First-principles data

formula & symmetry & system & theory & remark & result \\
\hline
ScAgSe$_{2}$ & P$\bar{4}$2$_{1}$m & - & LDA & - & bulk modulus B 75 GPa \\
LaAuSe$_{2}$ & Pnnm & -4.5% biaxial strain parallel to (010), zero out-of-plane strain & r²SCAN+SOC & - & theoretical smallest valence-to-conduction band gap at the same k-point 1.385 eV \\
Cs3K2AuSb2 & R-3m & - & r²SCAN & - & a-axis lattice constant 6.250 Å; lattice constant c 29.35 Å; crystal density 4.603 g cm⁻³; mean NN distance 3.319 Å; shortest K–neighbor distance in the first coordination shell 3.620 Å; largest K–ligand distance in the first coordination shell 3.872 Å \\
Cu$_{2}$CdSiSeTe$_{3}$ & Cm & -2% [100] uniaxial strain & PBEsol & without LO-TO splitting & ω$_{max}$(Γ) 368 cm⁻¹ \\